Crystal & Space group & Case & Theory & Remark & Result \\
\hline
BaSrZr2O6 & I-42m & (100) surface, 5.9 Å film & PBE & - & E$_{vac}$ − E$_{VBM}$ 4.98 eV \\
SnPtS$_4$ (tin platinum sulfide) & P2/m & ultrathin sheet, thickness of 3 layers & PBE+D3(BJ) & - & E$_{vac}$ − E$_{VBM}$ 5.96 eV \\
AlGaAs$_2$ (aluminum gallium arsenide) & P3m1 & (11-20) surface plane, thickness t = 4.0 Å & PBE+D3(BJ) & - & electron affinity (EA) 3.55 eV \\
anti-CdCl2-type Cs2O & R-3m & (11-20) surface, 10.3 Å film & PBEsol & - & E$_{vac}$ − E$_{VBM}$ 2.27 eV \\
Ag$_2$Ti$_3$TeP$_6$O$_{24}$ & R3 & - & PBEsol & - & calculated widest DOS gap near the Fermi level E$_F$ 2.064 eV; calculated E$_{LUMO}$ − E$_{HOMO}$ 2.064 eV \\
In2SeS & P63mc & - & rVV10 & - & formation energy -0.54 eV per atom \\
AlBAsSb & R3m & neutral hydrogen at an interstitial site, 28-atom supercell & vdW-DF-C09 & - & total spin moment m$_s$ of the cell 1 μ_B; largest atomic spin magnetic moment 0.407 μ_B \\
HfCoNiSi$_2$ (hafnium cobalt nickel silicide) & I-4m2 & (100) surface plane, thickness t = 7.5 Å & LDA & - & work function Φ 4.70 eV \\
Al$_3$P$_2$As & P3m1 & neutral missing arsenic atom, 24-atom supercell & PBE0 & doubtful & calculated widest DOS gap near the Fermi level E$_F$ 0.911 eV; total spin moment m$_s$ of the cell 0.500 μ_B; largest atomic spin magnetic moment 0.040 μ_B \\
nickel monosilicide (NiSi) & - & film with its surfaces parallel to the (100) planes, thickness: approx. 8 Å & PBEsol & - & work function Φ 4.90 eV \\
vulcanite copper monotelluride & - & bismuth substitutional on tellurium, 25% Bi substitution & r2SCAN+rVV10 & - & DOS near E$_F$ (about ±0.4 eV) 0.340 states/eV per atom \\
Al$_3$In$_2$As$_3$Sb$_2$ & Cm & - & LAK & doubtful: it includes the strain energy of another functional's geometry & formation energy -0.38 eV per atom \\